Simulation summary

When interstitial As in cubic diamond (carbon) (at the energy minimum of the migration path) is calculated with DFT-PBEsol (remark: a rival form or path lies close; the same calculation in r2SCAN missed its lab check), the lowest principal value of the elastic dipole (positive if it expands the crystal) (charge -1, Fermi level at the valence band top) is 41.8 eV, the middle principal value of the elastic dipole (positive if it expands the crystal) (charge -1, Fermi level at the valence band top) is 52.1 eV and the highest principal value of the elastic dipole (positive if it expands the crystal) (charge -1, Fermi level at the valence band top) is 93.8 eV.
When a S–Cu defect pair (S_O–Cu_Zn) in wurtzite zinc(II) oxide (P6_3mc) (charge-state-specific ground-state geometry) is calculated with DD-r²SCAN (remark: not checked against measurements), the lowest principal value of the elastic dipole (positive if it expands the crystal) (charge 0) is 9.6 eV, the middle principal value of the elastic dipole (positive if it expands the crystal) (charge 0) is 10.7 eV and the highest principal value of the elastic dipole (positive if it expands the crystal) (charge 0) is 13.2 eV.
When a F–F defect pair (F_O–F_O) in bixbyite scandia (charge-state-specific ground-state geometry) is calculated with DFT-r2SCAN (remark: the pair may not be bound; not checked against measurements), the lowest principal value of the elastic dipole (positive if it expands the crystal) (charge +2, Fermi level at the valence band top) is 1.9 eV, the middle principal value of the elastic dipole (positive if it expands the crystal) (charge +2, Fermi level at the valence band top) is 4.1 eV and the highest principal value of the elastic dipole (positive if it expands the crystal) (charge +2, Fermi level at the valence band top) is 4.5 eV.
When O on N's site next to Si on B's site in BN (F-43m) (in its lowest form at each charge) is calculated with DFT-HSE06 (remark: the pair may not be bound; not checked against measurements), the lowest principal value of the elastic dipole (positive if it expands the crystal) (charge +2, Fermi level at the valence band top) is 16.6 eV, the middle principal value of the elastic dipole (positive if it expands the crystal) (charge +2, Fermi level at the valence band top) is 20.8 eV and the highest principal value of the elastic dipole (positive if it expands the crystal) (charge +2, Fermi level at the valence band top) is 20.8 eV.
We ran DFT-PBEsol on a vacancy–Te defect pair (Va_Si–Te_Si) in 3C-silicon carbide (F-43m) (at the energy minimum of the migration path) (remark: a rival form or path lies close; not checked against measurements) and found that its lowest principal value of the elastic dipole (positive if it expands the crystal) (charge +1, Fermi level at the valence band top) is -22.4 eV, its middle principal value of the elastic dipole (positive if it expands the crystal) (charge +1, Fermi level at the valence band top) is 2.9 eV and its highest principal value of the elastic dipole (positive if it expands the crystal) (charge +1, Fermi level at the valence band top) is 11.3 eV.
We ran DFT-HSE06 on a vacancy–Ge defect pair (Va_Al–Ge_Al) in cubic aluminum arsenide (at the energy minimum of the migration path) (remark: not checked against measurements) and found that its lowest principal value of the elastic dipole (positive if it expands the crystal) (charge -2, Fermi level at the valence band top) is -6.1 eV, its middle principal value of the elastic dipole (positive if it expands the crystal) (charge -2, Fermi level at the valence band top) is -5.8 eV and its highest principal value of the elastic dipole (positive if it expands the crystal) (charge -2, Fermi level at the valence band top) is -5.5 eV.
We ran DFT-HSE06 on Mg on Si's site next to P on Si's site in beta-Si3N4 (P63/m) (in its lowest form at each charge) (remark: the supercell may bias an open shell's anisotropy; not checked against measurements) and found that its lowest principal value of the elastic dipole (positive if it expands the crystal) (charge +1, Fermi level at the valence band top) is 8.9 eV, its middle principal value of the elastic dipole (positive if it expands the crystal) (charge +1, Fermi level at the valence band top) is 10.5 eV and its highest principal value of the elastic dipole (positive if it expands the crystal) (charge +1, Fermi level at the valence band top) is 12.6 eV.
When a P–F defect pair (P_Si–F_O) in sinoite (disilicon dinitride oxide) (charge-state-specific ground-state geometry) is calculated with DD-r²SCAN (remark: the supercell may bias an open shell's anisotropy; not checked against measurements), the lowest principal value of the elastic dipole (positive if it expands the crystal) (charge +1, Fermi level at the valence band top) is -0.5 eV, the middle principal value of the elastic dipole (positive if it expands the crystal) (charge +1, Fermi level at the valence band top) is 1.8 eV and the highest principal value of the elastic dipole (positive if it expands the crystal) (charge +1, Fermi level at the valence band top) is 6.0 eV.
When a Mg–As defect pair (Mg_Ga–As_Ga) in zinc-blende gallium(III) arsenide (charge-state-specific ground-state geometry) is calculated with DFT-r2SCAN, the lowest principal value of the elastic dipole (positive if it expands the crystal) (charge 0) is 5.0 eV, the middle principal value of the elastic dipole (positive if it expands the crystal) (charge 0) is 7.0 eV and the highest principal value of the elastic dipole (positive if it expands the crystal) (charge 0) is 7.8 eV.
We ran DD-r²SCAN on a Sn–Li defect pair (Sn_Ga–Li_Ga) in monoclinic gallium(III) oxide (charge-state-specific ground-state geometry) (remark: the supercell may bias an open shell's anisotropy; not checked against measurements) and found that its lowest principal value of the elastic dipole (positive if it expands the crystal) (charge +1, Fermi level at the valence band top) is 7.8 eV, its middle principal value of the elastic dipole (positive if it expands the crystal) (charge +1, Fermi level at the valence band top) is 9.2 eV and its highest principal value of the elastic dipole (positive if it expands the crystal) (charge +1, Fermi level at the valence band top) is 13.5 eV.
When Ga on Mg's site next to Ti on Mg's site in MgO (Fm-3m) (in its lowest form at each charge) is calculated with DFT-r2SCAN (remark: the supercell may bias an open shell's anisotropy; not checked against measurements), the lowest principal value of the elastic dipole (positive if it expands the crystal) (charge +1, Fermi level at the valence band top) is 2.2 eV, the middle principal value of the elastic dipole (positive if it expands the crystal) (charge +1, Fermi level at the valence band top) is 2.9 eV and the highest principal value of the elastic dipole (positive if it expands the crystal) (charge +1, Fermi level at the valence band top) is 5.7 eV.
We ran DD-r²SCAN on Si on Ga's site next to a vacancy of Ga in wurtzite GaN (P63mc) (in its lowest form at each charge) (remark: not checked against measurements) and found that its lowest principal value of the elastic dipole (positive if it expands the crystal) (charge -1, Fermi level at the valence band top) is -6.3 eV, its middle principal value of the elastic dipole (positive if it expands the crystal) (charge -1, Fermi level at the valence band top) is -2.8 eV and its highest principal value of the elastic dipole (positive if it expands the crystal) (charge -1, Fermi level at the valence band top) is -1.5 eV.
When a N–Sc defect pair (N_i–Sc_Al) in wurtzite aluminum nitride (charge-state-specific ground-state geometry) is calculated with DFT-HSE06 (remark: not checked against measurements), the lowest principal value of the elastic dipole (positive if it expands the crystal) (charge 0) is 14.7 eV, the middle principal value of the elastic dipole (positive if it expands the crystal) (charge 0) is 22.4 eV and the highest principal value of the elastic dipole (positive if it expands the crystal) (charge 0) is 28.1 eV.
When interstitial S in wurtzite beryllia (P6_3mc) (at the energy minimum of the migration path) is calculated with DFT-PBEsol (remark: a rival form or path lies close; not checked against measurements), the lowest principal value of the elastic dipole (positive if it expands the crystal) (charge +2, Fermi level at the valence band top) is 21.9 eV, the middle principal value of the elastic dipole (positive if it expands the crystal) (charge +2, Fermi level at the valence band top) is 23.1 eV and the highest principal value of the elastic dipole (positive if it expands the crystal) (charge +2, Fermi level at the valence band top) is 36.5 eV.
When a C–Bi defect pair (C_Si–Bi_Si) in silicon-I (charge-state-specific ground-state geometry) is calculated with DFT-r2SCAN, the lowest principal value of the elastic dipole (positive if it expands the crystal) (charge 0) is -7.4 eV, the middle principal value of the elastic dipole (positive if it expands the crystal) (charge 0) is -7.4 eV and the highest principal value of the elastic dipole (positive if it expands the crystal) (charge 0) is 4.0 eV.
When a Cu–Mg defect pair (Cu_i–Mg_Si) in low quartz (silicon dioxide) (charge-state-specific ground-state geometry) is calculated with DFT-HSE06 (remark: not checked against measurements), the lowest principal value of the elastic dipole (positive if it expands the crystal) (charge -1, Fermi level at the valence band top) is 2.6 eV, the middle principal value of the elastic dipole (positive if it expands the crystal) (charge -1, Fermi level at the valence band top) is 3.2 eV and the highest principal value of the elastic dipole (positive if it expands the crystal) (charge -1, Fermi level at the valence band top) is 11.9 eV.
We ran DFT-r2SCAN on Sn-site Ir in rutile stannic oxide (charge-state-specific ground-state geometry) (remark: the supercell may bias an open shell's anisotropy; not checked against measurements) and found that its lowest principal value of the elastic dipole (positive if it expands the crystal) (charge +1, Fermi level at the valence band top) is -8.1 eV, its middle principal value of the elastic dipole (positive if it expands the crystal) (charge +1, Fermi level at the valence band top) is -5.3 eV and its highest principal value of the elastic dipole (positive if it expands the crystal) (charge +1, Fermi level at the valence band top) is -4.0 eV.
When a vacancy–Zn defect pair (Va_Ga–Zn_Ga) in zinc-blende gallium(III) phosphide (at the energy minimum of the migration path) is calculated with DFT-HSE06 (remark: the pair may not be bound; a rival form or path lies close; not checked against measurements), the lowest principal value of the elastic dipole (positive if it expands the crystal) (charge -4, Fermi level at the valence band top) is -5.9 eV, the middle principal value of the elastic dipole (positive if it expands the crystal) (charge -4, Fermi level at the valence band top) is -5.5 eV and the highest principal value of the elastic dipole (positive if it expands the crystal) (charge -4, Fermi level at the valence band top) is -5.1 eV.
We ran DFT-HSE06 on a La–C defect pair (La_Zr–C_O) in HZO (Pc) (alloy with ordered site occupancies, energetically preferred defect structure taken separately for each charge) (remark: not checked against measurements) and found that its lowest principal value of the elastic dipole (positive if it expands the crystal) (charge +1, Fermi level at the valence band top) is 11.3 eV, its middle principal value of the elastic dipole (positive if it expands the crystal) (charge +1, Fermi level at the valence band top) is 18.0 eV and its highest principal value of the elastic dipole (positive if it expands the crystal) (charge +1, Fermi level at the valence band top) is 36.3 eV.
We ran DFT-r2SCAN on a S-vacancy complex (Va_Ge–S_Ge) in α-germanium (charge-state-specific ground-state geometry) and found that its lowest principal value of the elastic dipole (positive if it expands the crystal) (charge -1, Fermi level at the valence band top) is -14.5 eV, its middle principal value of the elastic dipole (positive if it expands the crystal) (charge -1, Fermi level at the valence band top) is -6.2 eV and its highest principal value of the elastic dipole (positive if it expands the crystal) (charge -1, Fermi level at the valence band top) is -1.4 eV.
We ran DFT-HSE06 on a N–Al defect pair (N_O–Al_Zr) in baddeleyite (zirconium dioxide) (charge-state-specific ground-state geometry) (remark: not checked against measurements) and found that its lowest principal value of the elastic dipole (positive if it expands the crystal) (charge +2, Fermi level at the valence band top) is -6.6 eV, its middle principal value of the elastic dipole (positive if it expands the crystal) (charge +2, Fermi level at the valence band top) is 0.6 eV and its highest principal value of the elastic dipole (positive if it expands the crystal) (charge +2, Fermi level at the valence band top) is 2.9 eV.
When a vacancy–N defect pair (Va_P–N_P) in zinc-blende indium(III) phosphide (charge-state-specific ground-state geometry) is calculated with DFT-HSE06, the lowest principal value of the elastic dipole (positive if it expands the crystal) (charge +3, Fermi level at the valence band top) is -0.3 eV, the middle principal value of the elastic dipole (positive if it expands the crystal) (charge +3, Fermi level at the valence band top) is 0.3 eV and the highest principal value of the elastic dipole (positive if it expands the crystal) (charge +3, Fermi level at the valence band top) is 4.3 eV.
We ran DFT-r2SCAN on a Si–N defect pair (Si_Al–N_O) in theta-aluminum oxide (C2/m) (charge-state-specific ground-state geometry) (remark: not checked against measurements) and found that its lowest principal value of the elastic dipole (positive if it expands the crystal) (charge 0) is -3.2 eV, its middle principal value of the elastic dipole (positive if it expands the crystal) (charge 0) is -1.5 eV and its highest principal value of the elastic dipole (positive if it expands the crystal) (charge 0) is 1.6 eV.
When F on O's site next to a vacancy of O in ZrSiO4 (I41/amd) (in its lowest form at each charge) is calculated with DD-r²SCAN (remark: not checked against measurements), the lowest principal value of the elastic dipole (positive if it expands the crystal) (charge +3, Fermi level at the valence band top) is 1.8 eV, the middle principal value of the elastic dipole (positive if it expands the crystal) (charge +3, Fermi level at the valence band top) is 4.7 eV and the highest principal value of the elastic dipole (positive if it expands the crystal) (charge +3, Fermi level at the valence band top) is 15.8 eV.
When Ag on Ga's site in CuAu-I ordered InGaAs2 (P-4m2) (an ordered alloy, in its lowest form at each charge) is calculated with DFT-HSE06 (remark: the spin is unsure; not checked against measurements), the lowest principal value of the elastic dipole (positive if it expands the crystal) (charge 0) is -3.9 eV, the middle principal value of the elastic dipole (positive if it expands the crystal) (charge 0) is 4.6 eV and the highest principal value of the elastic dipole (positive if it expands the crystal) (charge 0) is 4.6 eV.
When a Si–N defect pair (Si_Al–N_O) in rhombohedral LAO (R-3c) (charge-state-specific ground-state geometry) is calculated with DFT-r2SCAN (remark: rough, as the host's stress is far from linear; the supercell may bias an open shell's anisotropy; not checked against measurements), the lowest principal value of the elastic dipole (positive if it expands the crystal) (charge +1, Fermi level at the valence band top) is -6.1 eV, the middle principal value of the elastic dipole (positive if it expands the crystal) (charge +1, Fermi level at the valence band top) is -2.3 eV and the highest principal value of the elastic dipole (positive if it expands the crystal) (charge +1, Fermi level at the valence band top) is -0.3 eV.
When an Y–Si defect pair (Y_La–Si_La) in A-lanthana (charge-state-specific ground-state geometry) is calculated with DFT-HSE06 (remark: not checked against measurements), the lowest principal value of the elastic dipole (positive if it expands the crystal) (charge +1, Fermi level at the valence band top) is -17.5 eV, the middle principal value of the elastic dipole (positive if it expands the crystal) (charge +1, Fermi level at the valence band top) is -15.4 eV and the highest principal value of the elastic dipole (positive if it expands the crystal) (charge +1, Fermi level at the valence band top) is 2.9 eV.
When interstitial La in sphalerite (zinc sulphide) (at the energy minimum of the migration path) is calculated with DD-r²SCAN (remark: not checked against measurements), the lowest principal value of the elastic dipole (positive if it expands the crystal) (charge +3, Fermi level at the valence band top) is 14.4 eV, the middle principal value of the elastic dipole (positive if it expands the crystal) (charge +3, Fermi level at the valence band top) is 27.2 eV and the highest principal value of the elastic dipole (positive if it expands the crystal) (charge +3, Fermi level at the valence band top) is 27.4 eV.
When a Zr–Mg defect pair (Zr_Hf–Mg_Hf) in ferroelectric orthorhombic hafnia (charge-state-specific ground-state geometry) is calculated with DFT-r2SCAN (remark: not checked against measurements), the lowest principal value of the elastic dipole (positive if it expands the crystal) (charge 0) is -2.7 eV, the middle principal value of the elastic dipole (positive if it expands the crystal) (charge 0) is 6.0 eV and the highest principal value of the elastic dipole (positive if it expands the crystal) (charge 0) is 10.6 eV.
We ran DD-r²SCAN on Hf-site Fe in hafnon (hafnium orthosilicate) (charge-state-specific ground-state geometry) (remark: the spin is unsure; the supercell may bias an open shell's anisotropy; not checked against measurements) and found that its lowest principal value of the elastic dipole (positive if it expands the crystal) (charge 0) is -6.7 eV, its middle principal value of the elastic dipole (positive if it expands the crystal) (charge 0) is -3.1 eV and its highest principal value of the elastic dipole (positive if it expands the crystal) (charge 0) is 1.4 eV.
We ran DD-r²SCAN on a zinc divacancy (Va_Zn–Va_Zn) in zinc-blende ZnSe (F-43m) (charge-state-specific ground-state geometry) (remark: the pair may not be bound; not checked against measurements) and found that its lowest principal value of the elastic dipole (positive if it expands the crystal) (charge -4, Fermi level at the valence band top) is -7.2 eV, its middle principal value of the elastic dipole (positive if it expands the crystal) (charge -4, Fermi level at the valence band top) is -6.4 eV and its highest principal value of the elastic dipole (positive if it expands the crystal) (charge -4, Fermi level at the valence band top) is -6.2 eV.
When a Mo–C defect pair (Mo_In–C_O) in bixbyite indium(III) oxide (charge-state-specific ground-state geometry) is calculated with DFT-HSE06 (remark: not checked against measurements), the lowest principal value of the elastic dipole (positive if it expands the crystal) (charge +1, Fermi level at the valence band top) is -3.8 eV, the middle principal value of the elastic dipole (positive if it expands the crystal) (charge +1, Fermi level at the valence band top) is -2.2 eV and the highest principal value of the elastic dipole (positive if it expands the crystal) (charge +1, Fermi level at the valence band top) is 0.0 eV.